| Formula | Symmetry | Theory | Mean distance from Ta to its 11 nearest neighbours [Å] |
|---|---|---|---|
| ordered Ta0.5Nb0.5AsP | P-1, no. 2 | DFT-r2SCAN | 2.801 |